HSE06 gives Gd7AlV8O32 (Fmm2, #42) (remark: the magnetic order is undecided) a largest atomic moment of 6.88 μB, a magnetisation of 0.13 T and a lead of parallel spins over the best other order of -1 meV per magnetic atom.